MnSc$_2$HfS$_6$ (space group R3)
functional: r2SCAN meta-GGA
C15: 1.5 GPa

Ta$_5$RuPt$_4$ (space group P4/mmm)
functional: r2SCAN meta-GGA
atomic volume: 16.1 Å^3/atom

YScAsSe (space group R3m)
functional: r2SCAN meta-GGA
ε′(633 nm): 5.1
absorptive part ε$_2$ of the complex permittivity for 633 nm light: 5.1

RhPt$_{12}$Cu$_3$ (space group P4/mmm)
functional: r2SCAN meta-GGA
avg. Bader charge (Rh): 0.33 e
avg. Bader charge (Pt): -0.15 e
avg. Bader charge (Cu): 0.50 e

LiPtAl2 (space group Fm-3m)
functional: r2SCAN meta-GGA
dip position in the reflection spectrum: 520 nm
R at the reflectance dip: 5 %

Y$_4$ZrSb$_5$ (space group I4/m)
functional: r2SCAN+rVV10
Y-4d N(E$_F$) per eV per Y atom: 0.29
Zr-4d N(E$_F$) per eV per Zr atom: 0.83
Sb-5s N(E$_F$) per eV per Sb atom: 0.002
Sb-5p N(E$_F$) per eV per Sb atom: 0.096

K$_3$BiOs$_2$O$_9$ (space group P$\bar{3}$m1)
functional: r2SCAN meta-GGA
total DOS at the Fermi energy calculated with SOC: 0.28 per eV per atom

BaLaAu$_2$ (space group P2$_1$/m)
functional: r2SCAN meta-GGA
dip position in the reflection spectrum: 420 nm
R at the reflectance dip: 29 %

C$_{15}$H$_{10}$BrFO (space group P$\bar{1}$)
functional: r2SCAN with spin–orbit coupling
hole-band spin splitting: 0.00 meV
spin-splitting parameter α of the valence band: 0.00 eV Å
conduction-electron spin splitting: 0.00 meV
spin-splitting coefficient α$_{CB}$: 0.00 eV Å

Zr2Pd2AlBi (space group I-42d)
functional: r2SCAN shifted to the HSE06 gap
static index of refraction (electronic only): 4.48
electronic contribution to the dielectric constant: 20.1
refractive index at 589 nm: 5.38
birefringence Δn at long wavelengths: 0.039
optical birefringence at 589 nm: 0.380
threshold energy for direct absorption of 1 per micrometer: 0.91 eV

LaY$_5$Te$_6$ (space group C2/m)
functional: r2SCAN+rVV10
imaginary part of the interband dielectric function at 0.5 eV: 16
imaginary part of the interband dielectric function at 0.75 eV: 5.0
imaginary part of the interband dielectric function at 1 eV: 3.0
imaginary part of the interband dielectric function at 1.25 eV: 2.5
imaginary part of the interband dielectric function at 1.5 eV: 2.7
imaginary part of the interband dielectric function at 2 eV: 2.9

La$_3$Al (space group Pmmn)
functional: r2SCAN meta-GGA
atomic volume: 30.7 Å^3/atom

LaRuRhGa$_2$ (space group I$\bar{4}$m2)
functional: r2SCAN meta-GGA
atomic volume: 18.8 Å^3/atom

K$_4$P$_2$Se$_6$·4H$_2$O (space group Cmce)
functional: r2SCAN meta-GGA
B/G: 2.51
longitudinal wave velocity: 3.27 km/s
transverse sound velocity: 1.67 km/s
average sound speed v$_{avg}$: 1.87 km/s
Debye temperature θ$_D$: 210 K
κ$_L$,min: 0.52 W m-1 K-1

NbRh$_2$Pd$_2$ (space group Cmcm)
functional: r2SCAN meta-GGA
electron occupation of the 4d subshell per niobium atom: 4.0
band center ε_4d − E$_F$ of occupied Nb states: -3.14 eV
electron occupation of the 4d subshell per rhodium atom: 8.2
band center ε_4d − E$_F$ of occupied Rh states: -2.88 eV
electron occupation of the 4d subshell per palladium atom: 9.3
band center ε_4d − E$_F$ of occupied Pd states: -3.03 eV

BaCoZn$_2$Ga (space group P4/mmm)
functional: r2SCAN meta-GGA
Ba-5d N(E$_F$) per eV per Ba atom: 0.70
Co-3d N(E$_F$) per eV per Co atom: 0.37
Zn-3d N(E$_F$) per eV per Zn atom: 0.007
Ga-4s N(E$_F$) per eV per Ga atom: 0.011
Ga-4p N(E$_F$) per eV per Ga atom: 0.16

h-YMO (space group P6$_3$cm)
functional: r2SCAN+U
band gap pressure coefficient: 11.0 meV/GPa
calculated volume deformation potential of the band gap a$_V$: -1.78 eV
calculated direct-gap volume deformation potential a$_V$: -1.78 eV
logarithmic derivative of the magnetic moment with respect to volume: 0.29
B: 162 GPa

Na$_3$Th$_2$NpN$_6$ (space group C2/m)
functional: HSE06 hybrid DFT
calculated direct band gap: 2.24 eV
calculated electronic band gap E$_g$ with SOC included: 1.88 eV
calculated smallest direct gap including spin–orbit coupling (SOC): 1.92 eV

SrFe(PO$_4$)$_2$ (space group P$\bar{1}$)
functional: r2SCAN+U
largest spin magnetic moment in an atom-centered sphere: 3.90 μB

BaCa$_2$Ir (space group Cmcm)
functional: r2SCAN+rVV10
electron occupation of the 5p subshell per barium atom: 6.0
band center ε_5p − E$_F$ of occupied Ba states: -13.83 eV
electron occupation of the 5d subshell per iridium atom: 8.9
band center ε_5d − E$_F$ of occupied Ir states: -1.89 eV

La$_4$Cu$_4$O$_4$SeS$_3$ (space group P4mm)
functional: r2SCAN shifted to the HSE06 gap
n$_o$(589 nm): 2.68
c-axis refractive index at 589 nm: 2.53

NaFeBr$_4$ (space group P$\bar{4}$2c)
functional: r2SCAN+U+rVV10 shifted to the HSE06 gap
threshold energy for direct absorption of 1 per micrometer: 3.17 eV
calculated optical absorption onset relative to E$_g$: 0.01 eV
threshold energy for direct absorption of 10 per micrometer: 3.24 eV
optical absorption coefficient for vertical transitions at a wavelength of 589 nm: 0.00 per μm
theoretical maximum power conversion efficiency of a 0.5 μm thick solar cell from direct absorption: 3.0 %

Tl$_2$AgCuSe$_4$ (space group I$\bar{4}$)
functional: r2SCAN+rVV10
reflectance at 450 nm: 25 %
reflectance at 550 nm: 29 %
reflectance at 633 nm: 33 %
reflectance at 650 nm: 34 %

BaMgZn$_2$F$_8$ (space group P$\bar{1}$)
functional: r2SCAN meta-GGA
m$_e$*: 0.56 m₀